crystal  symmetry  case  functional  remark  result
Al3Cu2Pt3Ag  #25  -  r2SCAN  -  mean density of states in a window of roughly ±0.2 eV centred on EF 0.387 states/eV per atom
Cu2Ta  #71  -  WC  doubtful  mean density of states in a window of roughly ±0.2 eV centred on EF 0.374 states/eV per atom
AlZn7Eu2  #115  -  r2SCAN  doubtful  mean density of states in a window of roughly ±0.2 eV centred on EF 0.975 states/eV per atom; spin polarisation near the Fermi level 49.89 %
BiPbIn3  #11  -  PBEsol  doubtful  mean density of states in a window of roughly ±0.2 eV centred on EF 0.433 states/eV per atom
NiMnGe  #194  -  HISS  -  mean density of states in a window of roughly ±0.2 eV centred on EF 0.228 states/eV per atom; spin polarisation near the Fermi level 1.82 %; highest spin moment of any atom 4.108 Bohr magnetons
Zr2NiPt  Pmc21  -  LDA  -  mean density of states in a window of roughly ±0.2 eV centred on EF 0.824 states/eV per atom
vanadium monoboride (VB)  #62  on the lattice of MnB  TM  -  mean density of states in a window of roughly ±0.2 eV centred on EF 0.220 states/eV per atom
Mg2Au3Ag4  C2/m  at 10 GPa  LDA  -  mean density of states in a window of roughly ±0.2 eV centred on EF 0.229 states/eV per atom
MnCoY  #51  -  WC  -  mean density of states in a window of roughly ±0.2 eV centred on EF 1.157 states/eV per atom
RhZnSi2  #129  +4.5% uniaxial strain along [010]  mBEEF  -  mean density of states in a window of roughly ±0.2 eV centred on EF 0.282 states/eV per atom
FeYB  #129  at 4 GPa  r2SCAN  doubtful: it relaxed to a cell whose proportions differ from the given one's by over 8%  mean density of states in a window of roughly ±0.2 eV centred on EF 0.581 states/eV per atom; spin polarisation near the Fermi level -28.66 %; highest spin moment of any atom 1.819 Bohr magnetons
Ga2AuRhLa  #129  -  r2SCAN  -  mean density of states in a window of roughly ±0.2 eV centred on EF 0.736 states/eV per atom
CoRu5Ta2  #123  +3% biaxial strain in the (100) plane  BEEF-vdW  -  mean density of states in a window of roughly ±0.2 eV centred on EF 1.196 states/eV per atom
Zr5Ru4In  P4/mmm  -1.2% uniaxial strain along [100]  r2SCAN  doubtful  mean density of states in a window of roughly ±0.2 eV centred on EF 0.365 states/eV per atom
Ge7Si2C  #160  -  SOGGA  -  mean density of states in a window of roughly ±0.2 eV centred on EF 0.108 states/eV per atom
Ir2SrB2  #70  +4.5% biaxial strain in the (001) plane, other dimensions held  LDA  -  mean density of states in a window of roughly ±0.2 eV centred on EF 0.225 states/eV per atom
MgTi2N  C2/m  on the lattice of MgZr2N  MS0  doubtful  mean density of states in a window of roughly ±0.2 eV centred on EF 0.769 states/eV per atom; avg. Fermi velocity vF 2.666 10⁵ m/s
BaZnGa2In  I-4m2  -  LDA  -  mean density of states in a window of roughly ±0.2 eV centred on EF 0.338 states/eV per atom
Ru2SrBaO6  #156  -  PBEsol  -  mean density of states in a window of roughly ±0.2 eV centred on EF 0.675 states/eV per atom
Ru7Rh  #225  -  HSE06  -  mean density of states in a window of roughly ±0.2 eV centred on EF 0.663 states/eV per atom
Cu2Ba3P4  #12  -  r2SCAN  doubtful  mean density of states in a window of roughly ±0.2 eV centred on EF 0.350 states/eV per atom
Al4Cu2Ir  #65  at 4.5 GPa  r2SCAN  -  mean density of states in a window of roughly ±0.2 eV centred on EF 0.222 states/eV per atom
ZrLaN2  #166  -  rev-vdW-DF2  -  mean density of states in a window of roughly ±0.2 eV centred on EF 0.274 states/eV per atom; avg. Fermi velocity vF 7.246 10⁵ m/s
W3Ti2Ta3  #71  -1.6% uniaxial strain along [001]  HSE06  -  mean density of states in a window of roughly ±0.2 eV centred on EF 0.739 states/eV per atom; elastic strain energy 2.653 meV atom⁻¹; stress along the uniaxial loading direction (positive for tension) -2.770 GPa